Calculated properties

r2SCAN meta-GGA run on IrAl in Pm-3m, Ag migration by the vacancy mechanism, on Al's site, paired with a vacancy of Al finished: net atomic charge of Ag from Bader analysis, lowest-energy state = 0.05 e, magnetic moment of Ag in the lowest-energy state = 0 Bohr magnetons, relaxation volume in the lowest-energy state = -2.6 Å^3, closest Ag-Ir contact in the lowest-energy structure = 2.68 angstrom, closest Ag-Al contact in the lowest-energy structure = 2.94 angstrom
r2SCAN meta-GGA run on HfC (hafnium carbide) in Fm-3m, No. 225, diffusion of interstitial silver finished: QB(Ag, TS) from Bader charge analysis = -0.12 e, m_Ag at the TS = 0 Bohr magnetons, V_rel (saddle point) = 27.0 Å^3, minimum Ag-C distance at the transition state = 1.99 angstrom, minimum Ag-Hf distance at the transition state = 2.26 angstrom
r2SCAN meta-GGA run on Ag atom inserted into amorphous Zr2Al2O7, in the 0 charge state, mean over the most stable site of each cell (remark: a learned potential made the glass; charge or spin leaves the guest in some cells) finished: Bader charge on the Ag atom = 0.43 e, total magnetisation = 1 Bohr magnetons
r2SCAN meta-GGA run on Ta4N3 in I4/mmm, No. 139, silver-for-tantalum substitution, NaCl-type lattice with ordered vacancies, most favourable of the nonequivalent sites finished: Bader charge on Ag = 0.04 e, Ag magnetic moment = 0 Bohr magnetons, relaxation volume ΔV_rel = 3.5 Å^3, minimum Ag-N distance = 2.38 angstrom, minimum Ag-Ta distance = 2.73 angstrom